First-principles data

pristine RuAl (110) facet, surface Ru atom (bonded to H, 6 Al and 4 Ru, and to Si of the adsorbate; 0.1 Å above the adsorbate-free surface's top heavy atom; one of 2 alike) beside reacted SiH3(NiPr2) (split into C6H15NSi (on Al and Ru) and 2 × H (on Ru)), coverage 1.00 per nm² by RPBE ΔSCF on r2SCAN+rVV10 geometries (remark: its lab check passed, but had no case like this; other products may be lower) => core-level Ru 3d5/2 binding-energy shift (relative to the substrate's own line) 0.26 eV